Crystal	Space group	Functional	Remark	Energy of mixing from MnFe3Ni6 and MnCo3Ni6 in the P21/m structure [meV/atom]
Mn2FeCo5Ni12	Pm	HSE06	doubtful: it includes the strain energy of another functional's geometry	-22.95